First-principles data

[HSE06 hybrid DFT] In₆P₃As₂Sb (space group P-4m2, tetragonal), at 8 GPa: calculated direct gap Eg,dir = 1.200 eV
[HSE06 hybrid DFT] GaSc5N6 (space group P-6m2): calculated direct gap Eg,dir = 2.601 eV
[DFT-LDA] YSc4AlN6 (space group Cm) (remark: doubtful: it includes the strain energy of another functional's geometry): ΔEf = -2.03 eV/atom
[PBE+D3(BJ)] CdI2-type hafnium disulfide, +1.6% biaxial strain in the (0001) plane: elastic strain energy = 5.460 meV atom⁻¹, average in-plane stress (tensile positive) = 2.575 GPa
[DFT (PBE)] scandium oxychloride (space group P4/nmm, tetragonal): average ε∞ = 3.919, orientationally averaged refractive index in the long-wavelength limit = 1.980, birefringence n∥ − n⊥ relative to the optic axis = -0.360
[DFT (PBE)] ordered Ta₀.₅Nb₀.₅C (space group P-6m2, hexagonal), +2.4% biaxial strain in the (11-20) plane: lattice parameter a = 3.101 Å, lattice constant c = 5.890 Å, density ρ = 10.29 g/cm³, ⟨dNN⟩ = 2.295 Å, distance from carbon to the closest atom in its first coordination shell = 2.292 Å, longest C bond length in the first coordination shell = 2.325 Å
[DFT (PBE)] IrRu₂NiAl₄ (space group Pmm2, orthorhombic): average DOS within approximately ±0.2 eV of the Fermi level = 0.213 states/eV per atom
[DFT (PBE)] Rb₂TaNbO₆ (space group Pmm2, orthorhombic), at 5 GPa: mean atomic volume = 13.3 Å3/atom
[DFT (PBEsol)] MgPbGe2N4 (space group Cm): average of the 3 shortest interatomic distances from the Pb site = 2.358 Å
[DFT (PBE)] B₃V₃N₈ (space group Pm, monoclinic): calculated direct gap Eg,dir = 0.804 eV
[AM05] FeCoPt₂ (space group I-4m2, tetragonal) (remark: doubtful: it includes the strain energy of another functional's geometry): ΔEf = -0.09 eV/atom
[HSE03] potassium tetrafluoroscandate (space group I-4m2, tetragonal): calculated direct gap Eg,dir = 8.080 eV
[DFT (PBEsol)] layered lithium niobite, +2% biaxial strain in the (11-20) plane: lowest optical-branch frequency at the BZ center (negative for an imaginary mode) = 60.66 cm^-1, average ε∞ = 8.530, orientationally averaged refractive index in the long-wavelength limit = 2.921
[PET-OMAD-S+D3(BJ) (machine-learned potential)] GaBNAs (space group P-6m2, hexagonal): mean atomic volume = 15.3 Å3/atom
[HSE06 hybrid DFT] Cd₃SSeTe (space group P3m1, trigonal): calculated direct gap Eg,dir = 0.828 eV
[PET-MAD-S 1.6 (machine-learned potential)] PdNi₇Ge₄Si₄ (space group Pm, monoclinic), +0.8% uniaxial strain along [001]: mean atomic volume = 13.0 Å3/atom